{"compound": "Mo16Co15Ga16", "space_group": "I-43m", "method": "r2SCAN", "modulus of rigidity [GPa]": 92, "elastic modulus [GPa]": 238}
{"compound": "Ag5Al6O12", "space_group": "P-62m", "method": "r2SCAN", "modulus of rigidity [GPa]": 53, "elastic modulus [GPa]": 144}
{"compound": "B₄CoGa₃O₁₂", "space_group": "P1̄", "method": "r2SCAN", "modulus of rigidity [GPa]": 126, "elastic modulus [GPa]": 318}
{"compound": "intermetallic Lu₆Os₇Ga₁₆", "space_group": "Fm3̄m", "method": "r2SCAN", "modulus of rigidity [GPa]": 65, "elastic modulus [GPa]": 169}
{"compound": "Ca4Ru6O19", "space_group": "I23", "method": "r2SCAN", "modulus of rigidity [GPa]": 37, "elastic modulus [GPa]": 100}
{"compound": "scandium pyrogermanate", "space_group": "C2/c", "method": "r2SCAN", "modulus of rigidity [GPa]": 60, "elastic modulus [GPa]": 157}
{"compound": "intermetallic ScNbRu₂", "space_group": "F4̄3m", "method": "r2SCAN", "modulus of rigidity [GPa]": 47, "elastic modulus [GPa]": 130}
{"compound": "K₃AlO₃ (potassium aluminum oxide)", "space_group": "C2/m", "method": "r2SCAN", "modulus of rigidity [GPa]": 17, "elastic modulus [GPa]": 47}